Calculated properties

Formula	Symmetry	System	lab value	Method	Remark	Result
Nd2MnIr4As3	P-4m2	-	-	r²SCAN	-	density of states within about 0.2 eV of the Fermi level 0.543 states/eV per atom; spin polarisation near the Fermi level 14.93 %; largest spin moment on one atom 3.771 μB
rhombohedral ZrTiV3Ir	R3m	-	-	rMS-RPBEl	-	density of states within about 0.2 eV of the Fermi level 0.549 states/eV per atom
rhombohedral TaB2	R-3m	-	-	r²SCAN	-	density of states within about 0.2 eV of the Fermi level 0.102 states/eV per atom
UCoGa5	P4/mmm	+2% uniaxial strain along [001]	-	WC	-	density of states within about 0.2 eV of the Fermi level 0.730 states/eV per atom
cubic Hf7Te	Fm-3m	-	-	AM05	-	density of states within about 0.2 eV of the Fermi level 1.195 states/eV per atom
orthorhombic V3Al	Cmcm	-	-	optB88-vdW	doubtful: the average over energy may be far from the value at the Fermi level itself, and can even change the other way	density of states within about 0.2 eV of the Fermi level 0.773 states/eV per atom
Pd8Tl	I4/mmm	on the lattice of Pd8Al	-	PBEsol	-	density of states within about 0.2 eV of the Fermi level 1.104 states/eV per atom
orthorhombic CsRb3Pb2Sb4	Amm2	on the lattice of CsRb3Pt2Sb4	-	LDA	doubtful	density of states within about 0.2 eV of the Fermi level 0.742 states/eV per atom
W3S2	I4/mmm	on the lattice of Nb3S2	-	r2SCAN+rVV10	-	density of states within about 0.2 eV of the Fermi level 0.790 states/eV per atom
delta′-NbN	P6_3/mmc	-	-	optB88-vdW	-	density of states within about 0.2 eV of the Fermi level 0.212 states/eV per atom; mean Fermi velocity 4.310 10⁵ m/s
tetragonal FeCoPd6	P4/mmm	at 2.5 GPa	-	HSE06	-	density of states within about 0.2 eV of the Fermi level 0.472 states/eV per atom; spin polarisation near the Fermi level -57.99 %; largest spin moment on one atom 3.762 μB
FeCoPt	P63/mmc	at 1.5 GPa	-	LDA	-	density of states within about 0.2 eV of the Fermi level 0.578 states/eV per atom; spin polarisation near the Fermi level -46.60 %; largest spin moment on one atom 2.660 μB
NbPt6Zn	P4/mmm	-	-	SCAN	-	density of states within about 0.2 eV of the Fermi level 0.493 states/eV per atom
RuPdP	F-43m	-	-	r2SCAN+rVV10	-	density of states within about 0.2 eV of the Fermi level 0.376 states/eV per atom; mean Fermi velocity 7.522 10⁵ m/s
Heusler Co2MnGa	Fm-3m	-1.6% uniaxial strain along [110]	unstrained Co2MnGa (L21, Fm-3m): ordered moment 3 μB (for Mn)	PBEsol	-	density of states within about 0.2 eV of the Fermi level 0.549 states/eV per atom; mean Fermi velocity 1.898 10⁵ m/s; spin polarisation near the Fermi level 75.92 %; largest spin moment on one atom 2.648 μB; magnetocrystalline anisotropy (positive for an easy axis) -0.008 meV/atom; magnetocrystalline anisotropy per volume (positive for an easy axis) -0.115 MJ/m³
cubic CrIr3	Pm-3m	+0.75% uniaxial strain along [111]	-	PBEsol	-	density of states within about 0.2 eV of the Fermi level 0.709 states/eV per atom; mean Fermi velocity 5.816 10⁵ m/s; spin polarisation near the Fermi level 40.52 %; largest spin moment on one atom 1.616 μB; energy relative to the unstrained cell 1.545 meV/atom; uniaxial stress, positive in tension 5.013 GPa
rhombohedral Sc3N	R-3c	-1.5% biaxial strain in the (10-10) plane	-	PBEsol	-	density of states within about 0.2 eV of the Fermi level 1.271 states/eV per atom; energy relative to the unstrained cell 4.738 meV/atom; mean in-plane stress, positive in tension -2.900 GPa
hexagonal Ga2GeN	P6_3/mmc	at 3 GPa	-	BEEF-vdW	-	density of states within about 0.2 eV of the Fermi level 0.360 states/eV per atom
Ag3Pd5	Cm	-	-	rev-vdW-DF2	-	density of states within about 0.2 eV of the Fermi level 0.934 states/eV per atom
EuPdRuGe2	I-4m2	-	-	PBEsol	doubtful: the average over energy may be far from the value at the Fermi level itself, and can even change the other way	density of states within about 0.2 eV of the Fermi level 1.050 states/eV per atom; spin polarisation near the Fermi level 63.22 %
monoclinic PdFe6	C2/m	-	-	PBEsol	-	density of states within about 0.2 eV of the Fermi level 0.777 states/eV per atom; spin polarisation near the Fermi level -35.05 %; largest spin moment on one atom 2.675 μB
orthorhombic Ru5Ge	Cmmm	+1.5% shear strain between [001] and [100]	-	r²SCAN	-	density of states within about 0.2 eV of the Fermi level 1.037 states/eV per atom; energy relative to the unstrained cell 1.922 meV/atom; shear stress 2.948 GPa
rhombohedral ScZrP2	R-3m	-	-	r²SCAN	-	density of states within about 0.2 eV of the Fermi level 0.374 states/eV per atom; mean Fermi velocity 6.398 10⁵ m/s
Ti4CrN5	I4/mmm	-	-	SCAN+rVV10	-	density of states within about 0.2 eV of the Fermi level 0.351 states/eV per atom; spin polarisation near the Fermi level -15.62 %; largest spin moment on one atom 2.524 μB